Calculated properties

[r2SCAN meta-GGA] In2NTi6 [P-3m1], (10-10) surface plane, 10.2 Å film: density of states within about 0.2 eV of the Fermi level = 1.306 states/eV per atom
[B3LYP] Ca4GeSe5 [I4], point defect Sn(Ge), 1 in 4: theoretical widest gap near the Fermi level = 3.243 eV, theoretical gap between filled and empty levels = 3.243 eV